[r2SCAN+rVV10] Cs5AuBi2 (space group I4/mcm): ρ = 5.37 g/cm3, energy above the lowest-energy combination of other phases = 109 meV/atom, cohesive energy = 2.05 eV/atom